Simulation summary

Q: What does HSE06, as a correction to r²SCAN+rVV10 give for the (0001) surface of PbHg2S2O6F8 (space group P-3)?
A: The ionisation energy (IE) of the most stable crystal face calculated with HSE06 is 9.16 eV and the EA (HSE06) is 5.89 eV.

Task: estimate the RPBE result for Ni<sub>7</sub>Cu<sub>4</sub>Zn(0001) surface (space group P6<sub>3</sub>).
Answer: RPBE adsorption energy of H -0.15 eV

Task: estimate the r2SCAN meta-GGA result for ScPS (space group Pnma).
Answer: magnetization M 0.00 Bohr magnetons per atom

Task: estimate the G0W0@r²SCAN result for Ga<sub>2</sub>Al<sub>4</sub>O<sub>9</sub> (space group C2/m).
Answer: calculated smallest vertical QP gap minus fundamental QP gap (G₀W₀ without e–h interaction) 0.06 eV

Q: What does r²SCAN+rVV10 give for BaAg<sub>2</sub>GeS<sub>4</sub> (space group I222)?
A: The bulk modulus is 48 GPa.

Task: estimate the r²SCAN+rVV10 result for In<sub>4</sub>Bi<sub>3</sub>Te (space group P4mm).
Answer: magnetization M 0.00 Bohr magnetons per atom

Q: What does r²SCAN+U give for vanadium(II) phosphate (space group P2<sub>1</sub>/c)?
A: The calculated band gap E<sub>g</sub> is 2.60 eV.

Task: estimate the r²SCAN+rVV10 result for KPb<sub>5</sub>LuO<sub>12</sub> (space group C2/m).
Answer: volume 16.1 Å3/atom

Task: estimate the r2SCAN meta-GGA result for Ru<sub>2</sub>Si (space group Pnma).
Answer: E<sub>form</sub> -0.40 eV/atom

Task: estimate the r2SCAN meta-GGA result for HfNi<sub>15</sub>Cu<sub>14</sub>H<sub>16</sub>(001) surface (space group P4) (remark: on the HfNi4H5 side of (001), nearest to H and Ni).
Answer: r²SCAN barrier height E<sub>b</sub> for dissociative chemisorption of gaseous H<sub>2</sub> 0.14 eV

Task: estimate the r²SCAN+rVV10 result for KMoO<sub>3</sub> (space group Pm-3m).
Answer: shear modulus 133 GPa and E 330 GPa

Task: estimate the r²SCAN+U result for Sc<sub>7</sub>W<sub>3</sub>O<sub>20</sub> (space group P2/c).
Answer: E<sub>form</sub> -3.18 eV/atom

Task: estimate the r2SCAN meta-GGA result for Hg<sub>2</sub>CdZnS<sub>4</sub> (space group P2).
Answer: volume 24.1 Å3/atom

Task: estimate the r²SCAN+rVV10 result for ScGaS3 (space group P31c).
Answer: energy barrier for interlayer sliding 0.45 meV Å⁻²

Q: What does DD-RSH-CAM with spin-orbit coupling give for La<sub>2</sub>BeGeO<sub>6</sub> (space group Fm-3m)?
A: The calculated E<sub>g</sub>^dir − E<sub>g</sub> (DD-RSH-CAM) is 0.00 eV.

Task: estimate the r2SCAN meta-GGA result for Ba<sub>2</sub>Sr<sub>3</sub>O(O<sub>2</sub>)<sub>4</sub> (space group C2/m).
Answer: calculated density 5.17 g/cm³, formation energy ΔE<sub>cp</sub> relative to the most competing phases 29 meV atom⁻¹ and cohesive energy of the solid 4.69 eV/atom

Q: What does r2SCAN meta-GGA give for Ni<sub>8</sub>In<sub>7</sub>SnO<sub>24</sub> (space group R3)?
A: The volume is 10.6 Å3/atom.

Task: estimate the r²SCAN+rVV10 result for BaSc4Ru2Sn (space group Cmcm).
Answer: magnetization M 0.00 Bohr magnetons per atom

Task: estimate the r2SCAN meta-GGA result for CoZn (space group I4<sub>1</sub>/amd).
Answer: shear modulus 55 GPa and E 146 GPa

Q: What does r2SCAN meta-GGA give for WAs<sub>2</sub>O<sub>7</sub> (space group P2<sub>1</sub>/c)?
A: The E<sub>form</sub> is -1.60 eV/atom.

Q: What does r²SCAN+rVV10 give for LiCdGaS3 (space group Pnnm)?
A: The volume is 21.1 Å3/atom.

Task: estimate the r2SCAN meta-GGA result for B11 TiAu.
Answer: magnetization M 0.00 Bohr magnetons per atom

Q: What does r2SCAN meta-GGA give for Ru<sub>2</sub>PtAl<sub>4</sub> (space group I4/mmm)?
A: The magnetization M is 0.00 Bohr magnetons per atom.

Q: What does r2SCAN meta-GGA give for Ge<sub>3</sub>SiO<sub>8</sub>(102) surface (space group P2<sub>1</sub>/c)?
A: The γ<sub>surf</sub> is 1.31 J/m^2.